Computed values

Crystal, System, Method, Remark, Saddle-point energy (isolated molecule + pristine glass taken as zero) [eV], Barrier height from the molecule's lowest-energy configuration adjacent to the bond [eV]
densified a-SiO2, "reaction Si-O + HCl → Si-Cl + H-O of one molecule with one Si-O bond, a single typical 1.62 Å bond between the attacked Si (bound to 4 O) and the leaving O (bound to 2 Si, bond angle 137°)", rev-vdW-DF2 on r²SCAN+rVV10 geometries, "barely checked against measurements; the glass is a bond-switching model; probably about 0.2 eV too low, to judge by coupled cluster on molecules; the highest of 2 saddles", 2.60, 1.24